vacuum-separated Hf0.5Zr0.5O2 (010) slab containing 2 cation planes and constructed from the non-centrosymmetric orthorhombic structure (space group Pca2_1), polar c axis, alternating Hf/Zr planes, 2 × (O → 2 F) per 27 Å² surface cell on each side by one-shot HSE06 on r2SCAN+rVV10 orbitals and geometries (remark: this method missed its lab check; it may have no barrier to the lower form; only metastable; the k-mesh can miss a band edge) -> ionisation energy (from the bulk band edge, mean of both faces) 10.70 eV
free-standing HfO2 slab (parent phase: monoclinic P21/c, orientation: (001), cation layers: 2), per face and per 26 Å² cell: 2 O exchanged, each for 2 F by r2SCAN+rVV10 (remark: the same calculation in HSE06 missed its lab check; the k-mesh can miss a band edge) -> ionisation energy (from the bulk band edge, mean of both faces) 9.65 eV
free-standing ZrO2 slab (parent phase: monoclinic P21/c, orientation: (110), cation layers: 8), per face and per 39 Å² cell: 3 O exchanged, each for 2 F by one-shot HSE06 on r2SCAN+rVV10 orbitals and geometries (remark: this method missed its lab check; the k-mesh can miss a band edge) -> ionisation energy (from the bulk band edge, mean of both faces) 10.45 eV